{"compound": "Ba₂O₇Si₂Zn", "space_group": "C2/c", "system": "rubidium atom occupying a barium lattice site (Rb_Ba), 25% Rb doping", "method": "DFT (PBEsol)", "net spin magnetic moment per cell [μ_B]": 0.999, "largest single-site spin moment (m_max) [μ_B]": 0.127}
{"compound": "CaLaMg₂", "space_group": "Fm3̄m", "system": "titanium atom occupying a calcium lattice site (Ti_Ca), 1 in every 8 substituted", "method": "BEEF-vdW", "electronic DOS in a window of about ±0.4 eV centered on the Fermi energy [states/eV per atom]": 0.966, "electron spin polarization in an energy window around E_F [%]": 1.19, "net spin magnetic moment per cell [μ_B]": 2.07, "largest single-site spin moment (m_max) [μ_B]": 1.372}